Compound & Theory & Remark & Result \\
\hline
β-AlIn0.5Ga0.5O3/β-Al0.25In0.5Ga1.25O3 on β-AlIn0.5Ga0.5O3(010) & a dielectric-dependent hybrid + spin-orbit coupling & this method failed a lab check: barrier for holes & E$_v$(β-AlIn$_{0.5}$Ga$_{0.5}$O$_3$) - E$_v$(β-Al$_{0.25}$In$_{0.5}$Ga$_{1.25}$O$_3$) -0.200 eV \\
Pt(100)/PdS(001) & r²SCAN+rVV10 with HSE06 band edges & this method failed a lab check: a barrier's change between two metals on one substrate & electron injection barrier -0.0813 eV; hole injection barrier 0.963 eV \\